When the transition state for aqueous cleavage of the Ge-Si bond in the GeH₂(SiH₃)-SiH₃ cluster model of SiGe by HF₂⁻ (no further explicit waters, etchant at 1 mol/L, direct path with no adduct; at this point: 2 Ge-F bonds form, Ge-Si breaks and H transfer) is calculated with ωB97M-V/SMD//B3LYP-D4, the WBI(Ge–Si_leaving) is 0.07, the intrinsic atomic orbital (IAO) charge on the Ge center is 0.69 e, the q_IAO(leaving Si) is -0.05 e and the Wiberg index for the partially formed Ge-F bond is 0.56.